Simulation summary

With MS-PBEl, we obtain for HfMo2C2 in R-3m (remark: doubtful: it includes the strain energy of another functional's geometry) a formation energy of -0.37 eV per atom.
Calculations on Ti5In3 in Cmmm with DFT (PBEsol) yield a formation energy of -0.16 eV per atom.
Calculations on Ga2Al4Sb3As3 in P3m1 with DFT (PBEsol) yield a formation energy of -0.22 eV per atom.
Calculations on CdNiOS in P4/nmm with r2SCAN meta-GGA yield a formation energy of -0.67 eV per atom.